Compound, Symmetry, Case, Functional, Remark, Result, measured
HfMnCoPt, Pmmm, on the lattice of VMnCoPt, PBEsol, -, "near-Fermi-level density of states (DOS, window half-width ≈ 0.2 eV) 0.809 states/eV per atom; average band velocity magnitude at EF 3.995 10⁵ m/s; DOS spin polarization near EF -24.65 %; largest local spin magnetic moment μ_spin 1.769 Bohr magnetons; μ_orb of the most magnetic element -0.001 Bohr magnetons", -
AgCu3Zn4, P4/mmm, -, LDA, -, "near-Fermi-level density of states (DOS, window half-width ≈ 0.2 eV) 0.244 states/eV per atom", -
Sc₂Bi₂TeSe, "P4mm, #99", +2% biaxial strain in the (100) plane, r2SCAN, -, "near-Fermi-level density of states (DOS, window half-width ≈ 0.2 eV) 0.117 states/eV per atom; ΔE vs. the undeformed cell 3.586 meV per atom; half-trace of the in-plane stress tensor (compression negative) 1.189 GPa", -
Hf-Ag-Zn compound HfAgZn₂, "Fm3̄m, #225", -, PBEsol, -, "near-Fermi-level density of states (DOS, window half-width ≈ 0.2 eV) 0.461 states/eV per atom; average band velocity magnitude at EF 5.227 10⁵ m/s; polycrystalline shear modulus in the Voigt-Reuss-Hill approximation 41.27 GPa; Young's modulus E in the Hill approximation 111.3 GPa; elastic stiffness c11 151.4 GPa; elastic stiffness c12 108.7 GPa", -
magnesium lanthanum nitride (MgLa₃N), "Pmmm, #47", -, PBEsol, -, "near-Fermi-level density of states (DOS, window half-width ≈ 0.2 eV) 1.105 states/eV per atom", -
Ru2Al3, I4/mmm, -1% biaxial strain in the (001) plane, r2SCAN, -, "near-Fermi-level density of states (DOS, window half-width ≈ 0.2 eV) 0.243 states/eV per atom; ΔE vs. the undeformed cell 3.484 meV per atom; half-trace of the in-plane stress tensor (compression negative) -4.037 GPa", -
Zr-Cr-Au compound Zr₂CrAu, "P4/mmm, #123", -, r2SCAN, -, "near-Fermi-level density of states (DOS, window half-width ≈ 0.2 eV) 0.846 states/eV per atom; average band velocity magnitude at EF 3.493 10⁵ m/s", -
ReAgF6, R-3, -, r2SCAN, doubtful, "near-Fermi-level density of states (DOS, window half-width ≈ 0.2 eV) 0.690 states/eV per atom", -
Ti₂MoGe₂Si₄, "C222, #21", -1.5% biaxial strain in the (100) plane, AM05, -, "near-Fermi-level density of states (DOS, window half-width ≈ 0.2 eV) 0.283 states/eV per atom", -
iron copper sulfide (FeCu₄S₅), "I4̄, #82", -, r2SCAN, -, "near-Fermi-level density of states (DOS, window half-width ≈ 0.2 eV) 0.676 states/eV per atom; DOS spin polarization near EF 27.70 %", -
Ru-Cu-Al compound RuCu₂Al₃, "P3̄m1, #164", -, WC, -, "near-Fermi-level density of states (DOS, window half-width ≈ 0.2 eV) 0.308 states/eV per atom", -
AuSi₄Sb₂, "C2/m, #12", +2% biaxial strain in the (001) plane, HISS, -, "near-Fermi-level density of states (DOS, window half-width ≈ 0.2 eV) 0.250 states/eV per atom; ΔE vs. the undeformed cell 8.611 meV per atom; half-trace of the in-plane stress tensor (compression negative) 2.987 GPa", -
Mg-La-Sn compound Mg₃La₄Sn, "R3̄m, #166", -, MS-PBEl, -, "near-Fermi-level density of states (DOS, window half-width ≈ 0.2 eV) 0.969 states/eV per atom", -
DyIBr, P21/m, on the lattice of LaIBr, r2SCAN+D3(BJ), -, "near-Fermi-level density of states (DOS, window half-width ≈ 0.2 eV) 1.438 states/eV per atom; DOS spin polarization near EF -70.70 %; largest local spin magnetic moment μ_spin 4.172 Bohr magnetons", -
calcium cadmium zinc silicide (CaCdZnSi₂), "I4̄m2, #119", -, HISS, -, "near-Fermi-level density of states (DOS, window half-width ≈ 0.2 eV) 0.135 states/eV per atom", -
YSc2Se3, P-3m1, on the lattice of YSc2S3, PBEsol, -, "near-Fermi-level density of states (DOS, window half-width ≈ 0.2 eV) 0.443 states/eV per atom", -
potassium barium iridium oxide (K₂BaIrO₅), "Immm, #71", at 2 GPa, PBEsol, -, "near-Fermi-level density of states (DOS, window half-width ≈ 0.2 eV) 0.666 states/eV per atom", -
1T-silicon ditelluride, "P3̄m1, #164", -, HISS, -, "near-Fermi-level density of states (DOS, window half-width ≈ 0.2 eV) 0.285 states/eV per atom; average band velocity magnitude at EF 5.292 10⁵ m/s", -
iridium(IV) oxide, "P4₂/mnm, #136", -, TM, -, "near-Fermi-level density of states (DOS, window half-width ≈ 0.2 eV) 0.499 states/eV per atom", -
Hg-Rh-Al compound Hg₂RhAl₃, "R3̄m, #166", at 10 GPa, r2SCAN+SOC, -, "near-Fermi-level density of states (DOS, window half-width ≈ 0.2 eV) 0.248 states/eV per atom", -
Pt3In, I4/mmm, +0.8% uniaxial strain along [110], LDA, -, "near-Fermi-level density of states (DOS, window half-width ≈ 0.2 eV) 0.854 states/eV per atom; average band velocity magnitude at EF 3.388 10⁵ m/s; ΔE vs. the undeformed cell 0.457 meV per atom; stress along the uniaxial loading direction (positive for tension) 1.190 GPa", -
Y₃Sc₃RhPbSi, "P6̄, #174", -2.4% biaxial strain in the (0001) plane, r2SCAN, "doubtful: the average over energy may be far from the value at the Fermi level itself, and can even change the other way", "near-Fermi-level density of states (DOS, window half-width ≈ 0.2 eV) 0.973 states/eV per atom", -
strontium copper oxide (Sr₂Cu₃O₅), "Cmmm, #65", +1% biaxial strain in the (010) plane, HSE06, -, "near-Fermi-level density of states (DOS, window half-width ≈ 0.2 eV) 0.255 states/eV per atom; ΔE vs. the undeformed cell 1.113 meV per atom; half-trace of the in-plane stress tensor (compression negative) 1.377 GPa", -
Sr-Au-Ag-Sn compound Sr₂Au₄AgSn₃, "P4̄m2, #115", -, HSE06, -, "near-Fermi-level density of states (DOS, window half-width ≈ 0.2 eV) 0.302 states/eV per atom", -
NbNi2Al5, I4/mmm, -, revTPSS, -, "near-Fermi-level density of states (DOS, window half-width ≈ 0.2 eV) 0.290 states/eV per atom", -
cadmium mercury telluride (Cd₃HgTe₄), "Pm3̄m, #221", -, LDA, -, "near-Fermi-level density of states (DOS, window half-width ≈ 0.2 eV) 0.461 states/eV per atom", -
Sn₆Si₃C, "I4̄m2, #119", at 4 GPa, LAK, -, "near-Fermi-level density of states (DOS, window half-width ≈ 0.2 eV) 0.185 states/eV per atom", -
magnesium zirconium indium carbide (MgZr₄InC₂), "P6̄m2, #187", -, WC, -, "near-Fermi-level density of states (DOS, window half-width ≈ 0.2 eV) 0.618 states/eV per atom", -
CoFe, Pmma, -, PBEsol, not the ground state, "near-Fermi-level density of states (DOS, window half-width ≈ 0.2 eV) 1.764 states/eV per atom; average band velocity magnitude at EF 2.158 10⁵ m/s; DOS spin polarization near EF 42.60 %; largest local spin magnetic moment μ_spin 0.875 Bohr magnetons", "CoFe (Pm-3m): ordered moment 2.9 μB (for Fe, ordered alloy, neutron diffraction and magnetometer)"
W-Mo-Ni compound WMo₂Ni, "R3̄m, #166", -, r2SCAN-L, -, "near-Fermi-level density of states (DOS, window half-width ≈ 0.2 eV) 0.932 states/eV per atom; average band velocity magnitude at EF 4.223 10⁵ m/s", -
Cs₂TcFCl₅, "I4mm, #107", -, WC, -, "near-Fermi-level density of states (DOS, window half-width ≈ 0.2 eV) 1.635 states/eV per atom", -
Fe-Mn-Pt-Ni compound FeMnPt₃Ni, "P4mm, #99", at 2 GPa, r2SCAN, not the ground state, "near-Fermi-level density of states (DOS, window half-width ≈ 0.2 eV) 0.861 states/eV per atom; DOS spin polarization near EF -62.94 %; largest local spin magnetic moment μ_spin 3.996 Bohr magnetons", -